SiH3(NMe2) adsorbed on Si(111), with one F on each top Si atom, coverage 0.87 per nm², intact / RPBE-D3//r²SCAN+rVV10 (remark: not checked against measurements; an idealized termination) / adsorption energy, negative when adsorption is favourable -0.27 eV
C [Fd-3m], Ca on C's site, charge +2, 2 unpaired electrons, no free-carrier scattering, 1e20 defects/cm³ / r²SCAN + T-matrix and Boltzmann transport (remark: this method missed its lab check on dopants that give free carriers; leaves out scattering by the defect's spin or reorientation; may not be converged in the phonon mesh; rough, as its spin state depends on the k-points) / κ$_{lat}$ at 300 K with boundary scattering (L = 20 nm) 59.2 W/(m·K) / κ$_{lat}$ at 300 K with boundary scattering (L = 100 nm) 152 W/(m·K) / κ$_{lat}$ at 300 K with boundary scattering (L = 1000 nm) 280 W/(m·K)
iridium (Ir) [#225], cleavage along a (111) plane doped with Os at Ir sites, 3.91 Os per nm² or 1 per 4 primitive cells of the plane, neutral cell, cut between atomic planes 2.22 Å apart / r²SCAN+rVV10 on r²SCAN geometries (remark: not checked against measurements) / ideal work of separation to form two relaxed surfaces 6.06 J m-2
amorphous ternary oxide containing indium and zinc in a mole ratio of 2 to 1, O atom (bonded to 4 In; 2.94 Å from the defect) at an O vacancy holding two H (charge 0; as two H on metals; the missing O was bonded to 1 In and 2 Zn; nearest metals Zn at 2.0 Å, In at 2.1 Å, Zn at 2.3 Å, In at 3.4 Å and In at 3.4 Å) / DFT (r2SCAN) (remark: such values missed their lab check; a learned potential made the glass) / oxygen-17 quadrupolar coupling C_Q 2.19 MHz / quadrupole asymmetry parameter η 0.18
reaction Al(C2H5)* → Al* + C2H5* on Al-terminated D023-ZrAl3(110) / rev-vdW-DF2 / aluminum-carbon distance in the activated complex (bond being broken) 2.36 Å / rigid-slab imaginary frequency at the first-order saddle point, given as a positive number 161 1/cm / net charge on the adsorbate at the saddle point (Bader partitioning) -0.51 e / zero-point energy correction to the forward activation energy -0.05 eV
baddeleyite-type hafnium oxide, Ta-on-Hf substitution complexed with a Ca-on-Hf substitution, charge -1, atom: Ta with 7 O at 1.90 to 2.24 Å, part of the defect / r²SCAN ΔSCF (remark: such values missed their lab check, which had only other elements; the frozen core may make Ta's shifts 10 to 20% too large) / Ta 4f binding energy minus that of tantalum substituting for hafnium in charge state +1 -0.60 eV / initial-state term of ΔE$_B$(Ta 4f) (reference: Ta on the Hf site, defect charge +1) -0.62 eV / final-state screening term in ΔE$_B$(Ta 4f) relative to Ta_Hf(q = +1) 0.02 eV
4H-SiC [P63mc], Mg on Si's site next to N on C's site, 4H polytype, charge 0, spin 1/2, on the hexagonal site of C and the quasi-cubic site of Si, about C1 symmetry, nucleus: C with 3 Si at 1.85 to 1.87 Å and 1 Mg at 2.18 Å, with the most spin / hybrid DFT (HSE06) / isotropic HFCC for ¹³C 45.7 MHz / dipolar ¹³C hyperfine coupling constant T (A∥ = a$_{iso}$ + 2T) 51.4 MHz / net unpaired spin inside the atomic Voronoi polyhedron 0.546 electrons / l = 0 projected spin population in the atom's PAW sphere 0.016 electrons / p-projected spin magnetization within the atom's PAW sphere 0.289 electrons
elementary step MoO$_2$I$_2$* → MoOI$_2$* + O* on Si-covered Mo(321) with 5.4 preadsorbed Si atoms per nm², 1.11 nm² cell / rev-vdW-DF2 (remark: this method missed its lab check on clean surfaces' barriers) / TS energy vs. gas-phase reactant -4.15 eV / transition-state destabilisation relative to the clean surface, both energies referenced to the gas (positive = less stable) 2.72 eV